First-principles data

aminated monoclinic HfO2(001), with 3.8 bridging NH2 and 3.8 bridging OH per nm², surface Hf atom (bonded to 5 O and N, and to F of the adsorbate; 1.2 Å below the adsorbate-free surface's top heavy atom) beside reacted HF (split into F (on Hf) and H (on N)), coverage 0.95 per nm² by PBEsol ΔSCF on r2SCAN+rVV10 geometries (remark: its lab check passed, but had no case like this; the surface is metastable, as it has a lower form; its calibration, in a metal, may not carry over; other products may be lower; less sure for a transition metal in a compound) => Hf 4f7/2 BE (vs. E_vac of the adsorbate-free surface, one-point calibration to experiment) 20.49 eV